Calculated properties

We ran rev-vdW-DF2 on the elementary step CH3NCCH2* → CH2CNCH2* + H* on the Al/Cu-terminated η2-CuAl(001) surface, with cell axes ordered b < c < a (remark: not checked against measurements) and found that its surface reaction energy ΔE, each adsorbate in its own cell is 0.58 eV.